crystal	case	theory	remark	final-state Bader charge of C, including the core-hole charge [e]	adsorbate's uptake of Bader electrons in response to core ionisation (overstates the charge transfer)
low-cristobalite SiO₂ (101) facet terminated by single silanols at 4.9/nm²	C atom (in C4H9O2Sb; bonded to 3 H and C; one of 2 alike) of the adsorbed product of the step O-Sb(OEt)2* + H → O-Sb(OEt)(OCHMe)* + H2 (earlier: Sb(OEt)3 binds at O-H and loses OEt as EtOH), coverage 0.61 per nm²	r2SCAN on r2SCAN+rVV10 geometries	the product may have lower forms; less sure, as electrons probably drifted into a level that the hole pulls down	-1.12	0.06